[G0W0@ωB97X-D3(BJ)//ωB97X-D3(BJ)] gaseous SiH(OMe)3, name: trimethoxysilane (remark: not checked against measurements): binding energy of occupied level 12 (counted from the highest, with levels of like energy grouped) = 22.5 eV, binding energy of occupied level 13 (counted from the highest, with levels of like energy grouped) = 23.0 eV, binding energy of occupied level 14 (counted from the highest, with levels of like energy grouped) = 31.1 eV, binding energy of occupied level 15 (counted from the highest, with levels of like energy grouped) = 31.9 eV